Computed values

We ran r2SCAN meta-GGA on the Ca4BiTe2Br (100) surface (space group I4/mmm, No. 139) (6.3 Å film) and found that its calculated energy gap is 1.86 eV.